First-principles data

DFT (r2SCAN) run on cubic IrMoTi2 (Fm-3m, no. 225) finished: spin polarisation of the current, negative for the minority spin = 0.00 %, lowest plasma frequency of any direction = 5.64 eV, highest plasma frequency of any direction = 5.64 eV, resistivity times mean free path = 7.8 10⁻¹⁶ Ω m², resistivity times mean free path, along the best axis = 7.8 10⁻¹⁶ Ω m², resistivity times mean free path, along the worst axis = 7.8 10⁻¹⁶ Ω m²
r2SCAN+U run on GeV3O9 (P4/ncc) finished: density = 3.37 g/cm³, energy above competing phases = 35 meV/atom